Computed values

| Crystal | Case | Theory | Remark | Result |
|---|---|---|---|---|
| free pair of neutral nitrogen and vanadium atoms | stationary V atom bombarded by N at the stated lab energy, classical treatment, repulsive wall only, lowest state found | scalar-relativistic r2SCAN | not checked against measurements | elastic stopping cross section at 127 eV 81.9 eV Å²; elastic stopping cross section at 382 eV 147 eV Å²; elastic stopping cross section at 1275 eV 229 eV Å²; elastic stopping cross section at 3825 eV 278 eV Å² |
| Si(100)-(2×1):H with one H on each dimer atom | etch step F2(g) → F (on a further Si and a further Si) + F (on a further Si), with the surface's Si-Si parted (the first reaction of F2 near the Si-Ge back bond of (*Ge)(*Si)(*SiH)SiH; Ge in place of one of the site's Si neighbours), simulation cell with a 1.18 nm² cross-section parallel to the surface | ωB97M-V//r2SCAN+rVV10 | not checked against measurements | energy of reaction, separated reactants to product -5.76 eV |
| gaseous GaHMeCl | name: chlorohydrido(methyl)gallium | ωB97M-V//ωB97X-D3(BJ) | not checked against measurements | adiabatic ionization energy 9.79 eV; EA_ad 0.53 eV; anion vertical electron detachment energy (VEDE) 1.54 eV |
| AlI adsorbed on Al-terminated Al3Ta(110) | - | detailed balance with unit sticking on r2SCAN+rVV10//rev-vdW-DF2 | the same calculation in rev-vdW-DF2 missed its lab check on binding energies; the surface itself rearranges; some starts fell apart, so it may be short-lived | log10 of the thermal desorption rate constant k_des in s⁻¹ at 200 °C -4.2; log10 of the thermal desorption rate constant k_des in s⁻¹ at 300 °C -0.7; log10 of the thermal desorption rate constant k_des in s⁻¹ at 400 °C 1.8 |